Calculated properties

Task: estimate the PBE0-D3(BJ) on r2SCAN+rVV10 geometries result for the reaction Si-N + H2O → Si-OH + H-N of one molecule with one Si-N bond in SiN:H (amorphous, H content 20 at.%, model Si44N62H26) (at one 1.74 Å bond picked for a low transition state, with the attacked Si bonded to 4 N, and the leaving N to 1 H and 2 Si at angles of 115° and 124° to the bond) (remark: the glass is a bond-switching model; the attacked bond doesn't fully break).
Answer: calculated zone-centre energy gap of the cell at the reaction's saddle point 5.97 eV and calculated cell bandgap at the Γ point after the reaction 6.06 eV

Q: What does r²SCAN give for the intrinsic fault in the (111) stacking of a random fcc Al0.833Zn0.167 alloy (without segregation) (remark: this method missed its lab check)?
A: The fault energy per unit area is 186 mJ/m².